Compound, Symmetry, Case, Functional, Remark, E_form [eV]
Rh3Al4, R-3m, "neutral Al vacancy (13-fold site), 28-atom cell, Rh-rich", HSE06 hybrid DFT, doubtful: it includes the strain energy of another functional's geometry, 1.7
Cs4Ag2PBi, Amm2, "neutral Bi-on-Ag antisite, 32-atom cell, from the pure elements", DFT-LDA, doubtful: it includes the strain energy of another functional's geometry, 0.2
intermetallic PtPd2In, "P4/mmm, no. 123", "neutral Pd-on-In antisite defect, pure-element reservoirs, 32-atom supercell", DFT (PBEsol), -, 1.8
yttrium zirconium nitride (YZr3N4), "Cmmm, no. 65", "neutral interstitial H atom, pure-element reservoirs, 32-atom supercell", SevenNet-0 (machine-learned potential), -, 0.4
intermetallic Zr4ZnGa, "P4/mcc, no. 124", "neutral Zn-on-Zr antisite defect, pure-element reservoirs, 24-atom supercell", HSE06 hybrid DFT, doubtful: it includes the strain energy of another functional's geometry, 0.7
barium platinum bismuth oxide (BaPtBiO6), "P312, no. 149", "neutral O self-interstitial, pure-element reservoirs, 27-atom supercell", r²SCAN+D3(BJ)-ATM, -, 0.6
intermetallic Rh2Pd, "P-3m1, no. 164", "neutral missing Rh atom, palladium-rich, 27 atoms/cell", r2SCAN meta-GGA, -, 1.6
In5AlN5As, "P1, no. 1", "neutral interstitial O atom, pure-element reservoirs, 24-atom supercell", r2SCAN meta-GGA, -, -0.6
Ti2W4CN5, "P3m1, no. 156", "neutral missing W atom (site 3 of 4), pure-element reservoirs, 48-atom supercell", PET-OMAD-S (machine-learned potential), -, -0.3
Sc6NbO12, R-3, "neutral H interstitial, 38-atom cell, from the pure elements", SevenNet-0 (machine-learned potential), -, -2.2
intermetallic Mo2Zn9Al3, "P-3m1, no. 164", "neutral Zn-on-Mo antisite defect, pure-element reservoirs, 42-atom supercell", r²SCAN+D3(BJ), doubtful: it includes the strain energy of another functional's geometry, 2.4
zirconium tantalum tungsten carbide (Zr2Ta2WC5), "Cm, no. 8", "neutral missing Zr atom (site 2 of 2), pure-element reservoirs, 30-atom supercell", PET-MAD-S 1.6 (machine-learned potential), -, 6.3
barium titanium niobium oxide (Ba2TiNbO6), "P4/mmm, no. 123", "neutral missing O atom (next to 1 Nb and 1 Ti), pure-element reservoirs, 30-atom supercell", MACE-MPA-0 (machine-learned potential), -, 5.9
TaWS2Se2, "R3m, no. 160", "neutral missing W atom, pure-element reservoirs, 24-atom supercell", rVV10, -, 4.4
calcium yttrium hafnium arsenide (CaY2HfAs4), "P2/m, no. 10", "neutral missing As atom (next to 2 Ca, 1 Hf and 3 Y), pure-element reservoirs, 32-atom supercell", AM05, doubtful: it includes the strain energy of another functional's geometry, 2.8
calcium rhodium boride (Ca2Rh6B), "Fm-3m, no. 225", "neutral missing Rh atom, pure-element reservoirs, 36-atom supercell", r2SCAN meta-GGA, -, 1.3